DFT results

At the DFT-r2SCAN level, tetragonal V-Cr-Pd compound VCrPd<sub>6</sub> (P4/mmm, tetragonal) shows an average Bader charge of V of 1.29 e, an average Bader charge of Cr of 0.99 e and an average Bader charge of Pd of -0.38 e.
At the DFT-r2SCAN level, tetragonal ScMnCoB<sub>2</sub> (scandium manganese cobalt boride) (I-4m2, tetragonal) (remark: metallic, and in good metals electrons carry most of the heat) shows a Pugh's ductility index (B/G) of 1.80, a longitudinal elastic wave velocity (v<sub>l</sub>) of 7.49 km s⁻¹, a sound velocity v<sub>T</sub> (shear mode) of 4.23 km s⁻¹, an average sound speed v<sub>avg</sub> of 4.71 km s⁻¹, a Debye temp. of 639 K and a κ<sub>ph</sub>,min of 1.8 W/m·K.
At the DFT-r2SCAN level, AuIn6Sn2 (P-62m) shows an interband contribution to ε<sub>2</sub> at 3 eV of 8.3 and an interband contribution to ε<sub>2</sub> at 5 eV of 2.1.
At the DFT-r2SCAN level, orthorhombic In-Ga compound In<sub>3</sub>Ga<sub>13</sub> (Pmm2, orthorhombic) shows a formation energy per atom of 0.1 eV/atom.
According to DFT-r2SCAN, tetragonal Y<sub>2</sub>FePt<sub>4</sub>Si<sub>3</sub> (yttrium iron platinum silicide) (P-4m2, tetragonal) has a volume per atom of 17 A^3/atom.
According to DFT-r2SCAN, orthorhombic La-Pd compound La<sub>3</sub>Pd (Cmcm, orthorhombic) has a Fermi-level DOS projected onto La 5d orbitals (per eV per La atom) of 1.29, a Fermi-level DOS projected onto La 4f orbitals (per eV per La atom) of 0.12 and a Fermi-level DOS projected onto Pd 4d orbitals (per eV per Pd atom) of 0.15.
Experiment gives NH4Br (solid, Pm-3m) a refractive index of 1.711 (single crystal, at 589.3 nm, 300 K) and an electronic permittivity of 2.9. According to r²SCAN+rVV10 shifted to the HSE06 gap, γ-NH4Br (P4/nmm) has a zero-frequency electronic refractive index of 1.73, an optical permittivity ε<sub>opt</sub> of 2.98, a n at 589 nm of 1.75, a birefringence in the long-wavelength limit of 0.012, a birefringence at a wavelength of 589 nm of 0.013 and an Abbe number V<sub>d</sub> of 40.
At the DFT-r2SCAN level, rhombohedral Sr-Ag-Zn compound Sr<sub>2</sub>Ag<sub>5</sub>Zn<sub>12</sub> (R-3m, rhombohedral) shows a R at λ = 450 nm of 68 %, a R at λ = 550 nm of 72 %, a R at λ = 633 nm of 77 % and a R at λ = 650 nm of 78 %.
At the r²SCAN + spin-orbit coupling level, monoclinic CsKSnO<sub>3</sub> (cesium potassium tin oxide) (C2/c, monoclinic) shows a hole-band spin splitting of 0.00 meV, a valence-band spin-splitting strength α<sub>v</sub> of 0.00 eV Å, a spin splitting Δ<sub>CB</sub> of 0.00 meV and a CB spin-splitting coefficient α of 0.00 eV Å.
According to DFT-r2SCAN, tetragonal La-Ag-Au compound LaAg<sub>2</sub>Au<sub>2</sub> (I4/mmm, tetragonal) has an Au 5d orbital occupancy per atom of 9.6 and a centroid of the occupied Au 5d PDOS (E<sub>F</sub> = 0) of -4.82 eV.
According to r²SCAN+rVV10, tetragonal CuIn<sub>2</sub>AsTe<sub>2</sub> (I-4m2, tetragonal) has a ΔE(VB1–VB2) of 0.00 eV.
At the DFT-r2SCAN level, rhombohedral Rh<sub>4</sub>Sb<sub>3</sub>Te<sub>5</sub> (R3, rhombohedral) shows a formation energy per atom of -0.5 eV/atom.
According to r²SCAN+rVV10, trigonal TlEu<sub>2</sub>S<sub>3</sub> (thallium europium sulfide) (P-3m1, trigonal) has a main component V<sub>zz</sub> of the EFG tensor at Tl of -5.94 ×10²¹ V/m² and an EFG asymmetry (Tl) of 0.00.
According to r²SCAN+rVV10, the 121Sb Mössbauer spectrum of Ba2Au2BiSb (P-6m2) has a Sb Mössbauer isomer shift with respect to InSb of 0.83 mm/s, a signed quadrupole coupling constant (QCC) of Sb of 12.23 mm/s, a main component V<sub>zz</sub> of the EFG tensor at Sb of -27.9 ×10²¹ V/m² and an EFG asymmetry (Sb) of 0.00.
At the DFT-r2SCAN level, monoclinic Pt-Al compound PtAl<sub>3</sub> (P2<sub>1</sub>/m, monoclinic) shows a Fermi-level DOS projected onto Pt 5d orbitals (per eV per Pt atom) of 0.12 and a Fermi-level DOS projected onto Al 3p orbitals (per eV per Al atom) of 0.19.
According to DFT-r2SCAN, MgGa4Al (P6/mmm) has an interband contribution to ε<sub>2</sub> at 0.5 eV of 112, an interband contribution to ε<sub>2</sub> at 0.75 eV of 175, an interband contribution to ε<sub>2</sub> at 1 eV of 75, an interband contribution to ε<sub>2</sub> at 1.25 eV of 55, an interband contribution to ε<sub>2</sub> at 1.5 eV of 28 and an interband contribution to ε<sub>2</sub> at 2 eV of 14.